Simulation summary

When SnC2O6 (space group C222, No. 21) is calculated with DFT-PBEsol, the formation enthalpy is -0.92 eV per atom.
When La2O3 (space group P-3m1) (-1.2% biaxial strain in the (10-10) plane) is calculated with PET-MAD-S 1.6 (machine-learned potential), the strain-induced change in total energy is 1.476 meV/atom and the ⟨σ_∥⟩ (tension positive) is -1.291 GPa.
We ran DFT-r2SCAN on Pd3Mg (space group I4/mmm) (on the lattice of Pd3Tl) and found that its electronic DOS in a window of about ±0.2 eV centered on the Fermi energy is 0.878 states/eV per atom.
We ran DFT-PBE on AlYN2 (space group R-3m, No. 166) and found that its directionally averaged hole effective mass (harmonic mean) is 0.444 m₀, its G_Hill is 87.39 GPa, its modulus of elasticity (Hill average) is 226.6 GPa, its elastic stiffness coefficient c11 is 328.2 GPa and its elastic stiffness coefficient c12 is 133.4 GPa.
We ran DFT-PBE on BiTl2K (space group Fm-3m, No. 225) and found that its electronic DOS in a window of about ±0.2 eV centered on the Fermi energy is 0.135 states/eV per atom and its mean magnitude of the group velocity on the Fermi surface is 5.020 10⁵ m/s.
When SnSF2 (space group P4/mmm, No. 123) is calculated with r2SCAN+SOC, the electronic DOS in a window of about ±0.2 eV centered on the Fermi energy is 0.730 states/eV per atom and the mean magnitude of the group velocity on the Fermi surface is 1.579 10⁵ m/s.
When Ga3PSb2 (space group Imm2, No. 44) is calculated with r2SCAN+rVV10, the V/N is 25.4 Å³ per atom.
When PbSnO3 (lead metastannate) (space group R32, No. 155) is calculated with PBE+D3(BJ) (remark: doubtful: it includes the strain energy of another functional's geometry), the formation enthalpy is -1.38 eV per atom.
We ran PET-OMAD-S+D3(BJ) (machine-learned potential) on Bi2Te2S (space group R-3m) (+3.6% biaxial strain in the (0001) plane, other dimensions held) and found that its wavenumber of the lowest-lying optical phonon at the Brillouin zone centre (negative if imaginary) is 37.32 cm⁻¹.
We ran PET-OMat-S (machine-learned potential) on MnNiF4 (space group Cmmm) and found that its wavenumber of the lowest-lying optical phonon at the Brillouin zone centre (negative if imaginary) is 60.23 cm⁻¹.
When NiAl (nickel monoaluminide) (space group R-3m, No. 166) (ε_biax = +1.5% in the (0001) plane) is calculated with DFT-PBEsol, the electronic DOS in a window of about ±0.2 eV centered on the Fermi energy is 0.386 states/eV per atom, the mean magnitude of the group velocity on the Fermi surface is 6.590 10⁵ m/s, the strain-induced change in total energy is 4.671 meV/atom and the ⟨σ_∥⟩ (tension positive) is 4.147 GPa.
When Ni5Sc3B2 (space group P4/mbm, No. 127) is calculated with DFT-PBE, the formation enthalpy is -0.51 eV per atom.